At the r²SCAN level, InAlMoO$_6$ (No. 102) (at 300 K) shows a lattice thermal conductivity κ$_L$ in the a direction of 8.2 W/mK, a lattice thermal conductivity along the b axis of 8.2 W/mK and a lattice thermal conductivity along the c axis of 6.7 W/mK.
At the r²SCAN with spin–orbit coupling level, LiPrGe (No. 189) (remark: The undoped crystal's own electrons and holes change the coefficient by 10 μV/K or more up to 10²⁰ per cm³ at 300 K, up to 10²⁰ at 600 K and up to 10²¹ at 900 K, and the second set's often at heavier doping and lower temperature too. Those values, of which some even have their sign reversed, hang on the overlap, and on giving electrons and holes the same relaxation time. r2SCAN can close a real gap. In the DFT code and without spin-orbit coupling, HSE06 gives these bands no gap) shows a n$_i$ at room temperature of 1e+19 per cm³, a n$_i$ at 600 K of 4e+19 per cm³ and a n$_i$ at 900 K of 1e+20 per cm³.
According to r²SCAN+rVV10, Ca$_2$BrClF$_2$ (No. 99) (at 300 K) has a cutoff frequency for 50% of the phonon heat transport in 100 nm grains of 86 cm⁻¹ and a cutoff frequency for 90% of the phonon heat transport in 100 nm grains of 259 cm⁻¹.
According to r²SCAN, ZrO$_2$ (No. 62) has a root-mean-square displacement of zirconium atoms along a at 298 K of 0.057 angstrom, a u$_{rms}$(Zr) along b at 298 K of 0.060 angstrom, a Zr c-axis RMS displacement at 298 K of 0.058 angstrom, a root-mean-square displacement of oxygen atoms along a at 298 K of 0.070 angstrom, a u$_{rms}$(O) along b at 298 K of 0.074 angstrom and an O c-axis RMS displacement at 298 K of 0.073 angstrom.
At the r²SCAN with spin–orbit coupling level, valence-band holes in CaAgSb (No. 62) (remark: The undoped crystal's own electrons and holes change the coefficient by 10 μV/K or more up to 10¹⁸ per cm³ at 300 K, up to 10¹⁹ at 600 K and up to 10¹⁹ at 900 K, and the second set's often at heavier doping and lower temperature too. Those values hang on the gap, and on giving electrons and holes the same relaxation time. r2SCAN usually makes a gap too narrow. HSE06 gives these bands a gap of 0.33 eV) shows a maximum PF/τ at 600 K with a Seebeck coefficient of at least 100 μV/K in magnitude of 4.9 ×10¹⁰ W/(m K² s) and a maximum PF/τ at 900 K with a Seebeck coefficient of at least 100 μV/K in magnitude of 11 ×10¹⁰ W/(m K² s).
At the r²SCAN level, MgAl2S4 (Fd-3m) shows a one-dimensional r.m.s. amplitude of vibration of magnesium atoms at 298 K of 0.090 angstrom, a one-dimensional r.m.s. amplitude of vibration of aluminum atoms at 298 K of 0.088 angstrom and a one-dimensional r.m.s. amplitude of vibration of sulfur atoms at 298 K of 0.082 angstrom.
According to r²SCAN, CsIn$_3$O$_5$ (No. 62) has a one-dimensional r.m.s. amplitude of vibration of cesium atoms at 298 K of 0.126 angstrom, a one-dimensional r.m.s. amplitude of vibration of indium atoms at 298 K of 0.082 angstrom and a one-dimensional r.m.s. amplitude of vibration of oxygen atoms at 298 K of 0.096 angstrom.
According to r²SCAN+U, MgCoSiO$_4$ olivine (at 600 K) has a cutoff frequency for 50% of the phonon heat transport in 100 nm grains of 101 cm⁻¹ and a cutoff frequency for 90% of the phonon heat transport in 100 nm grains of 321 cm⁻¹.
At the r²SCAN level, CuGeSiP$_3$ (No. 8) shows a d$_{NN}$(Si–P) of 2.21 angstrom, a d$_{NN}$(Cu–P) of 2.26 angstrom and a d$_{NN}$(Ge–P) of 2.30 angstrom.
According to r²SCAN+U and HSE06, Ba4MnRuO8 (Cmmm) has a static k value of 19.7.
According to r²SCAN, wurtzite CuH (remark: without LO-TO splitting) has a highest Γ-point phonon frequency of 1174 cm⁻¹.
At the r²SCAN level, EuCuTeO$_6$ (No. 163) (at 300 K) shows a wavenumber below which vibrational modes carry 50% of the heat current of 68 cm⁻¹ and a wavenumber below which vibrational modes carry 90% of the heat current of 185 cm⁻¹.
At the r²SCAN level, La$_2$MgZnSe$_5$ (No. 36) shows a maximum polar-mode LO frequency ω$_{LO}$ of 264 cm⁻¹.
According to r²SCAN, LaHf$_2$Ir$_2$ (No. 139) has an a-axis plasma energy of 4.0 eV and a c-axis plasma frequency of 3.1 eV.
At the r²SCAN+U level, MnSc2VO6 (P1) shows a root-mean-square displacement of manganese atoms along a at 298 K of 0.072 angstrom, a u$_{rms}$(Mn) along b at 298 K of 0.073 angstrom, a Mn c-axis RMS displacement at 298 K of 0.082 angstrom, a root-mean-square displacement of scandium atoms along a at 298 K of 0.066 angstrom, a u$_{rms}$(Sc) along b at 298 K of 0.067 angstrom and a Sc c-axis RMS displacement at 298 K of 0.069 angstrom.
According to r²SCAN+rVV10, Ba$_4$SiP$_4$ (No. 218) (at 600 K) has a cutoff frequency for 50% of the phonon heat transport in 100 nm grains of 30 cm⁻¹ and a cutoff frequency for 90% of the phonon heat transport in 100 nm grains of 52 cm⁻¹.